Calculated properties

orthorhombic ordered Ba$_{0.25}$Ca$_{0.75}$Se [Imma, orthorhombic]
functional: r2SCAN meta-GGA
E$_{f}$: -2.3 eV/atom

orthorhombic Hg$_{5}$ZnSe$_{5}$Te [Pmm2, orthorhombic]
functional: WC
remark: doubtful: it includes the strain energy of another functional's geometry
E$_{f}$: -0.3 eV/atom

Pt7Pb [Fm-3m]
functional: RPA@r2SCAN
E$_{f}$: -0.1 eV/atom

tetragonal IrCoPb$_{2}$ [P4/mmm, tetragonal]
functional: r2SCAN meta-GGA
E$_{f}$: 0.6 eV/atom